Computed values

We ran RPBE ΔSCF on r2SCAN+rVV10 geometries on a surface Ru atom (bonded to 9 Ru, and to W of the adsorbate; 0.1 Å above the adsorbate-free surface's top heavy atom) beside reacted WCl5 (split into Cl3W (on Ru) and 2 × Cl (on Ru)) on bare Ru(0001) (coverage 0.99 per nm²) (remark: its lab check passed, but had no case like this; other products may be lower) and found that its Ru 3d5/2 core-level binding energy (CLBE, Fermi-level reference, aligned to one measured peak) is 279.96 eV and its XPS chemical shift of Ru 3d5/2 from the substrate component is -0.04 eV.